First-principles data

1. As4CsRbV2 in No. 216: PET-MAD-S 1.6 (machine-learned potential) bulk elastic modulus 43 GPa